- InZnSr₂ [P4/mmm, no. 123]: r2SCAN wavelength (dip in reflectance) 670 nm, reflectance (dip in reflectance) 58 %
- Ni₂CaO₄ [C2/c, no. 15]: r2SCAN+U electron density of states mass 5.3 m_e, effective density of conduction states at 300 K 3e+20 per cm³, distance to the next conduction band of its spin 0.15 eV, hole mass 2.7 m_e, hole density of states mass 4.1 m_e, effective density of valence states at 300 K 2.1e+20 per cm³
- Pu₂TlRb₃Te₆ [C2/m, no. 12]: r2SCAN+rVV10 electrons per atom (filled shells, Rb 4p) 6.0, band centre from the valence band top (filled shells, Rb 4p) -11.22 eV, electrons per atom (filled shells, Tl 6s) 1.9, band centre from the valence band top (filled shells, Tl 6s) -4.12 eV, electrons per atom (filled shells, Tl 6p) 1.2, electrons per atom (filled shells, Pu 6d) 2.3
- CdMgPbBr₆ [P-31c, no. 163]: r2SCAN+rVV10 volume 30.2 Å³/atom